Calculated properties

amorphous SiO₂ film surface with an areal OH density of 4.1/nm², (tert-butyl)(dimethylamino)dimethylsilane adsorbed, slab cell with a surface area of 1.45 nm² by HSE06-D3(BJ)//r2SCAN+rVV10 (remark: not checked against measurements; one patch of a glass that a learned potential made; the slab has a lower form) → molecular adsorption energy, E(surface + molecule) − E(surface) − E(molecule) -1.14 eV
a-Si₃N₄ with an areal density of 4.3 per nm² for NH₂ and 4.3 per nm² for NH, dicarbonyl(cyclopentadienyl)(ethyl)ruthenium adsorbed on a full inhibitor layer of acetylacetone (enol) (bound by Hacac + NH2* → C5H7O2* + NH3; 3.4 per nm²), less one molecule per cell,, slab cell with a surface area of 1.16 nm² by ωB97M-V//r2SCAN+rVV10 (remark: not checked against measurements; one patch of a glass that a learned potential made; the slab has a lower form) → molecular adsorption energy, E(surface + molecule) − E(surface) − E(molecule) -0.93 eV